{"formula": "an O vacancy holding one H in amorphous In-Zn oxide (In:Zn = 1:5)", "xc": "DD-PBE0", "remark": "a learned potential made the glass; not checked against measurements; leaves out levels buried in the valence band; some of its traps are shallow in r2SCAN, and may ionise in a larger cell", "scatter (standard deviation) over sites of the occupied Kohn-Sham defect level, q = -1 [eV]": 0.42}